We ran DFT (PBE) on Pb8STe7 (Pmmm) (remark: doubtful: it includes the strain energy of another functional's geometry) and found that its ΔEf is -0.39 eV/atom.
We ran PBE0@PBE on In3Ga3P5As (P3m1) (+3% shear strain between [1-100] and [0001]) and found that its theoretical smallest valence-to-conduction band gap at the same k-point is 1.383 eV.